First-principles data

the deprotonation of [Sc(NO₃)(H₂O)₅]²⁺ in water to give [Sc(NO₃)(OH)(H₂O)₄]⁺ and H⁺ (ligand, in any protonation state: nitrate) was studied in ωB97M-V/SMD//B3LYP-D4 with no outer waters and a literature proton hydration energy (remark: this method missed its lab check; the method's mean absolute error on like measurements is 4.1 log units), where its −log₁₀ K_a (T = 25 °C) equals -0.4 and its standard Gibbs free energy of reaction at 25 °C equals -2.4 kJ/mol. Within LAK on r2SCAN geometries, a Ga atom (bonded to 4 O; 3.99 Å from the defect) at interstitial H (charge -1; as H on metal; nearest metals Zn at 1.6 Å, Zn at 1.7 Å, Ga at 2.7 Å, Zn at 3.0 Å and Ga at 3.5 Å) in a-Ga-Zn-O (cation ratio Ga:Zn = 1:2) (remark: such values missed their lab check; a learned potential made the glass; usually not the lowest form at this charge; includes a lasting rearrangement of the glass) is found to have a ⁷¹Ga quadrupolar coupling constant C_Q of 18.0 MHz. an isolated slab with 6 metal-atom layers built from bulk P21/c HfO₂ in the (1̄11) orientation (with 2 H2O taken up on each face, doped with 2 N for O and 1 O vacancy per 44 Å² cell, dopants in the second cation layer) was studied in LDA on r2SCAN+rVV10 geometries (remark: the same calculation in r2SCAN+rVV10 missed its lab check), where its ΔE_seg referenced to the centre of the slab (negative favours segregation) equals -0.057 eV per N. Within RPBE at r2SCAN's lattice, C on As's site next to Te on As's site in zinc-blende GaAs [F-43m] (charge 0, Cs symmetry, local vibrational mode: the 2nd highest of 3) is found to have an ω_harm (64-site cell, 1 k-point) of 574 1/cm. Within HSE, C_{O}-Kᵢ in low quartz (silicon(IV) oxide) (in its lowest form at each charge) (remark: not checked against measurements) is found to have an acceptor ionization energy (0/−1) of 4.17 eV, a linear pressure coefficient of ε(0/-1) − E_VBM of -2 meV/GPa and a pressure coefficient of the energy separation from the (0/-1) level up to the CBM of 107 meV/GPa. Within HSE06 on r2SCAN geometries, an O atom (bonded to 3 In and 1 Ga; 3.54 Å from the defect) at interstitial H (charge -1; as a hydroxyl; nearest metals Ga at 2.4 Å, In at 2.5 Å, In at 2.6 Å, In at 2.6 Å and In at 2.9 Å) in a-In-Ga-O (cation ratio In:Ga = 2:1) (remark: such values missed their lab check; a learned potential made the glass; it may ionize in a larger cell; metals trap two of the electrons, and in HSE06 such forms are almost never as stable as charge +1) is found to have a ¹⁷O NMR quadrupolar coupling parameter C_Q of 3.28 MHz. H interstitial in amorphous Sn-Zn-O (Sn:Zn = 1:2) (154-atom sample no. 2) was studied in HSE06 + transition-state theory with r2SCAN prefactors (remark: a learned potential made the glass; the activation energy is too high, to judge by measurements on In-Ga-Zn oxides), where its Arrhenius E_a of defect diffusivity D, charge +1, 100–400 °C equals 1.19 eV and its log10 of the frequency factor D_0 for diffusion in cm²/s, charge +1, 100–400 °C equals -0.1. Oᵢ in MgO (magnesium monoxide) [Fm3̄m] (net spin 0 μB at charge 0 and 1 μB at charge -1) was studied in HSE (remark: one charge is never the lowest (negative U)), where its mass-weighted structural difference ΔQ = (Σ m_i ΔR_i²)^½ between charge states 0 and -1 equals 1.92 amu^½ Å and its maximum atomic displacement between charge states 0 and -1 equals 0.24 angstrom.